Calculated properties

Formula & Space group & Case & Functional & Remark & Result \\
\hline
Cu(111) + adatom & - & reaction Cu* + 2 HCl(g) + NH3(g) → CuCl2(NH3)(g) + H2(g) at the added Cu atom (originally bonded to 3 Cu), 1.37 nm² cell & r2SCAN+rVV10 & not checked against measurements & overall reaction energy per atom removed -0.81 eV \\
hafnium(IV) oxide (HfO₂) & Pca2₁ & defect pair of an O vacancy and an O vacancy, charge +1, spin 1/2, on the O site with 3 Hf at a mean 2.10 Å and the O site with 4 Hf at a mean 2.18 Å, about C1 symmetry, nucleus: O with 3 Hf at 2.05 to 2.16 Å, 2.11 Å from the atom with the most spin & DD-PBE0 on HSE06 geometries & the electron may be partly the host's own & isotropic ¹⁷O hyperfine coupling a -10.7 MHz; axial ¹⁷O hyperfine coupling b (A∥ = a + 2b) -3.03 MHz; quadrupole coupling eQVzz/h of ¹⁷O 0.93 MHz; net spin on the atom (in its Voronoi cell) 0.042 electrons \\
Σ3 (55-1)/(117)[1-10] asymmetric tilt grain boundary in rock-salt TaC & - & - & LAK + Landauer transport & the same calculation in r2SCAN missed its lab check on pure metals' clean boundaries; a lower structure may exist & specific resistance 1.73 fΩ m²; mean electron reflection probability (incident from the (55-1) grain) 66.1 %; mean electron reflection probability (incident from the (117) grain) 62.5 %; Landauer conductance per area 0.3715 ×10¹⁵ S/m² \\
InGaZnO₄ with an amorphous structure & - & O atom (bonded to 1 In, 1 Ga and 1 Zn; 2.52 Å from the defect) at interstitial H (charge +1; as a hydroxyl; nearest metals Ga at 2.4 Å, Zn at 2.5 Å, Zn at 2.7 Å, Zn at 2.8 Å and Ga at 2.9 Å) & r2SCAN & not checked against measurements; a learned potential made the glass; includes a lasting rearrangement of the glass; without the cell's charged background, about 0.2 eV higher per unit of positive charge; with the core hole its sign may differ & initial-state O 1s binding-energy shift (relative to its element's mean in the defect-free film) -0.04 eV; initial-state O 1s binding-energy shift (relative to the same atom without the defect) -0.03 eV \\